compound & symmetry & system & theory & result \\
\hline
LaO$_{7}$RbV$_{2}$ & P6$_{3}$/mmc & hydrogen interstitial defect (H$_{\mathrm{i}}$) & the study of a defect in HSE06 (on r2SCAN's structures) & interstitial hydrogen's donor level below the conduction-band bottom, by HSE06 1.63 eV; defect's deepest level by HSE06, from the nearer band edge 1.63 eV \\
LaF3 & P-3c1 & interstitial H & the study of a defect in HSE06 (on r2SCAN+rVV10's structures) & interstitial hydrogen's donor level below the conduction-band bottom, by HSE06 3.66 eV; defect's acceptor level by HSE06, above the valence-band top 6.14 eV; defect's deepest level by HSE06, from the nearer band edge 3.66 eV \\